ferroelectric lithium metaniobate, arsenic substituting for oxygen, growth conditions chosen to minimise the dopant's formation energy, chemical potentials of 0 eV (As) and -3.46 eV (O) referenced to the elements; r²SCAN with HSE06 band edges (remark: not checked against measurements); formation energy at the VBM for charge state +3: -6.33 eV; formation energy at the VBM for charge state +2: -2.84 eV; formation energy at the VBM for charge state +1: 0.45 eV; formation energy at the VBM for charge state 0: 4.47 eV; formation energy at the VBM for charge state -1: 8.07 eV
elemental silicon, osmium in an interstitial position, charge -1, spin 1/2, about D2d symmetry, nucleus: Si with 4 Si at 2.35 to 2.36 Å, 5.95 Å from the atom with the most spin, mean of 4 alike; hybrid DFT (HSE06) (remark: the isotropic part lacks core polarization); ²⁹Si a_iso: 3.64 MHz; silicon-29 dipolar hyperfine coupling constant (A∥ − A_iso)/2: -0.22 MHz
reaction Mo(N(CH3)2)2(NH2)* → Mo(HN(CH3)2)(N(CH3)2)(NH)* on Mo/N-terminated β-Mo2N(001); harmonic transition-state theory on r²SCAN+rVV10//rev-vdW-DF2 (remark: the same calculation in rev-vdW-DF2 missed its lab check on barriers); log10(kf/s⁻¹) at 200 °C: 1.9; log10(kf/s⁻¹) at 300 °C: 3.8; log10(kf/s⁻¹) at 400 °C: 5.1; decadic logarithm of the backward rate coefficient in s⁻¹ at 300 °C: 5.8
Ir(cyclo-CH₂CHCHCHCHCH)* → Ir* + cyclo-CH₂CHCHCHCHCH* on Ir(111); r²SCAN+rVV10//rev-vdW-DF2 (remark: the same calculation in rev-vdW-DF2 missed its lab check); energy barrier for the surface reaction from the adsorbed initial state: 0.62 eV